Computed values

With GGA-PBEsol, we obtain for Al4Co3FeMn4 in I4mm a near-Fermi-level density of states (DOS, window half-width ≈ 0.4 eV) of 0.735 states/eV per atom, a spin polarization around the Fermi energy of -6.93 %, a shear modulus (VRH average) of 118.0 GPa, a polycrystalline Young's modulus (Hill) of 296.3 GPa, a maximum zone-centre vibrational frequency of the computational cell of 397.0 cm⁻¹ and a maximum local spin moment of 2.264 Bohr magnetons.